Calculated properties

* SnPb₃MgTe₅ (R3m): GGA-PBEsol volume per atom 31 Å3/atom